Formula, Symmetry, System, Functional, Result, lab value
Cd3Zn2Se3Te2, "Cm, No. 8", under uniaxial strain of -1.5% in the [100] direction, GW (G0W0 from PBEsol), calculated lowest direct band-gap energy E_dir 1.183 eV, -
Sc3Y2Ga2N7, "R3m, No. 160", (0001)-plane biaxial strain: -2.4%, EV93, calculated lowest direct band-gap energy E_dir 0.999 eV, -
InB2NAsP, "Pm, No. 6", -, HSE06, calculated lowest direct band-gap energy E_dir 0.948 eV; median energy of optical excitations 6.174 eV, -
V2MoO8, "Cmm2, No. 35", -, GW (G0W0 from PBE), calculated lowest direct band-gap energy E_dir 2.546 eV; median energy of optical excitations 6.003 eV, -
In2Al2STe3, "P3m1, No. 156", using the In2Ga2STe3 cell parameters, vdW-DF-cx, calculated lowest direct band-gap energy E_dir 0.441 eV, -
LaY3Hf4O14, "R-3m, No. 166", "-1.5% biaxial strain parallel to (0001), zero out-of-plane strain", TPSSh, calculated lowest direct band-gap energy E_dir 4.575 eV, -
Cu4Ge2TeSSe4, "Cm, No. 8", (010)-plane biaxial strain: -2%, HSE06, calculated lowest direct band-gap energy E_dir 0.982 eV; E_strain 6.423 meV per atom; mean biaxial stress (tension positive) -2.274 GPa, -
MgSiO3, "P2_1/c, No. 14", (100)-plane biaxial strain: +3%, optB86b-vdW, calculated lowest direct band-gap energy E_dir 4.830 eV, "unstrained MgSiO3 (enstatite, Pbca): band gap = 8.8 eV (300 K, normal-incidence specular reflectance)"